First-principles data

crystal & space group & case & theory & rms displacement of H along one axis at 298 K from a machine-learned potential [angstrom] \\
\hline
GdH$_6$IrLi & F$\bar{4}$3m & element: H & PET-OMat, harmonic, on a structure that the potential relaxed and DFT didn't & 0.181 \\
H$_3$TaV & P4/nmm & element: H & PET-OMat, harmonic, on a structure that the potential relaxed and DFT didn't & 0.129 \\